Computed values

According to r2SCAN+rVV10, the band of the rock of CH3 bonded to C (mixed with the C-C stretch of CH3 bonded to C; 2 modes per cell) at the reacting site before the step O-Ru(EtCp)* + N2H4 → O-Ru(NHNH2)* + EtCpH (earlier: Ru(EtCp)(dmpd) binds at O-H and loses dmpd as Hdmpd; dmpd = 2,4-dimethylpentadienyl) on SiO2(101) (α-cristobalite, 4.9 single silanols/nm²) (1.6 nm² per periodic cell) (remark: such values missed their lab check in r2SCAN+rVV10) has a harmonic wave number of the lowest-energy mode in the band of 1072 1/cm and a harmonic frequency ω of the band's highest-frequency mode of 1095 1/cm. According to r2SCAN+rVV10, the band of the Si-H stretch of SiH bonded to three Si (the lower in wavenumber of 2 such; 3 modes per cell) at the reacting site after the step Si-H* + Hf(MeCp)2Me(OMe) → Si-Hf(MeCp)2(OMe)* + CH4 on (2×1)-reconstructed Si(100) surface with each dimer atom capped by a single H (1.2 nm² per periodic cell) (remark: the product may have lower forms) has a harmonic wave number of the lowest-energy mode in the band of 2134 1/cm and a harmonic frequency ω of the band's highest-frequency mode of 2143 1/cm. According to r2SCAN+rVV10, the band of the bend of NH bonded to two Si (the higher in wavenumber of 2 such; 2 modes per cell) at the reacting site after the step N-H* + N-Hf(NH2)3* → (N)2Hf(NH2)2* + NH3 (earlier: HfCl4 binds at N-H and loses Cl as HCl, then NH3 replaces the grafted group's Cl with NH2, releasing HCl (three times)) on β-Si3N4(0001) with 6.0 NH2/nm² and 6.0 NH/nm² (1.5 nm² per periodic cell) (remark: such values missed their lab check in r2SCAN+rVV10; the product may have lower forms) has a harmonic wave number of the lowest-energy mode in the band of 1177 1/cm, a harmonic frequency ω of the band's highest-frequency mode of 1196 1/cm, a harmonic vibrational frequency for an electric field normal to the surface of 1194 1/cm and an infrared absorption wavenumber (harmonic approx., in-plane field) of 1180 1/cm. At the r2SCAN+rVV10 level, the band of the symmetric Hf-O stretch of OH bonded to two Hf (mixed with the bend of OH bonded to two Hf; Hf-O stretch of OH bonded to two Hf; 2 modes per cell) at the reacting site after the step O-H* + HfCl4 → O-HfCl3* + HCl on hydroxylated monoclinic HfO2(-111), with 2.3 terminal OH and 2.3 bridging OH per nm² (1.3 nm² cell) (remark: such values missed their lab check in r2SCAN+rVV10; the product may have lower forms; less sure, as it couples to atoms that were held) shows a harmonic wave number of the lowest-energy mode in the band of 488 1/cm and a harmonic frequency ω of the band's highest-frequency mode of 493 1/cm. At the r2SCAN+rVV10 level, the band of the antisymmetric deformation of CH3 bonded to Al (2 modes per cell) at the reacting site after the step AlMe2* → AlMe* + Me* (earlier: AlMe3 monomer dissociates at its bond to Me) on bare amorphous InGaZnO4 (1.2 nm² cell) (remark: such values missed their lab check in r2SCAN+rVV10; one small patch, and a learned potential made the glass; the product may have lower forms) shows a harmonic wave number of the lowest-energy mode in the band of 1436 1/cm and a harmonic frequency ω of the band's highest-frequency mode of 1449 1/cm. According to r2SCAN+rVV10, the band of the C-H stretch of CH bonded to two C and Ru (the higher in wavenumber of 2 such; 8 modes per cell) at the reacting site after the step RuCp2 → C10H9Ru* + H* (RuCp2 dissociates at a C-H bond of a ring) on Ir(111) with fcc-site O at one-quarter-monolayer coverage in a (2×2) arrangement (1.0 nm² per periodic cell) (remark: such values missed their lab check in r2SCAN+rVV10; the product may have lower forms) has a harmonic wave number of the lowest-energy mode in the band of 3197 1/cm and a harmonic frequency ω of the band's highest-frequency mode of 3244 1/cm.